Computed values

Crystal & Space group & System & Functional & Remark & Result & experiment \\
\hline
Hf1 S2 & - & two-dimensional structure & r²SCAN & - & electron affinity 5.05 eV & - \\
Ca3 Mn2 P4 Zn2 & C2/m, No. 12 & - & PBE & - & magnetic moment 0.00 μB/atom & - \\
O6 Pb2 Sn1 Ti1 & P4/mmm, No. 123 & - & PBEsol & doubtful & electron effective mass 0.70 m_e & - \\
anatase TiO$_{2}$ & - & -0.75% axial strain in the [001] direction & PBE & - & static dielectric constant 61.9 & unstrained TiO2 (anatase, I41/amd): static permittivity = 31 \\
Cu & - & - & r²SCAN+D3(BJ) & - & density of states within about 0.2 eV of the Fermi level 0.280 states/eV per atom; mean Fermi velocity 11.58 10⁵ m/s & - \\
As2 In3 Sb1 & I$\bar{4}$m2, No. 119 & - & PBEsol & - & formation energy -0.14 eV/atom & - \\
Hf1 O6 Sr2 Ti1 & P4/mmm, No. 123 & - & MACE-MPA-0 (machine-learned potential) & - & volume 13.2 Å³/atom & - \\
Cu1 Ni1 & I4$_{1}$/amd, No. 141 & - & WC & - & density of states at the Fermi level 1.007 states/eV per atom; mean Fermi velocity 1.968 10⁵ m/s & - \\
wurtzite SiGe & - & - & GFN1-xTB (tight binding) & - & volume 23.2 Å³/atom & - \\
HfZrGeSiSe8 & I-4 & - & MACE-MPA-0 (machine-learned potential) & - & formation energy -0.65 eV/atom & - \\
Nb1 Se2 & - & two-dimensional structure, ε$_{biax}$ = +2% in plane & PBE & - & density of states within about 0.2 eV of the Fermi level 0.957 states/eV per atom; energy relative to the unstrained cell 9.965 meV/atom; mean in-plane stress, positive in tension 2.213 N/m & - \\
W2SSe3 & P3m1 & +0.75% biaxial strain in the (0001) plane & PBE+D3(BJ) & - & lattice constant a 3.272 Å; lattice constant c 12.59 Å; density 9.058 g/cm³; mean distance to the nearest neighbour 2.499 Å; shortest distance from S to its first shell of neighbours 2.425 Å; longest distance from S to its first shell of neighbours 2.425 Å & - \\
TaW2MoSe8 & Pmm2 & - & rSCAN & - & density of states within about 0.4 eV of the Fermi level 0.239 states/eV per atom & - \\
As2 Be1 Si1 & P$\bar{6}$m2, No. 187 & - & optB88-vdW & - & density of states within about 0.2 eV of the Fermi level 0.514 states/eV per atom; mean Fermi velocity 6.342 10⁵ m/s & - \\
Fe1 La2 O6 Ti1 & P4/mmm, No. 123 & - & PBE & - & density of states within about 0.2 eV of the Fermi level 0.288 states/eV per atom; spin polarisation near the Fermi level -65.55 %; largest spin moment on one atom 3.001 μB & - \\
Ge1 O6 Si2 & C222, No. 21 & +1% axial strain in the [001] direction & PBE0@PBE & - & calculated band gap 6.95 eV & - \\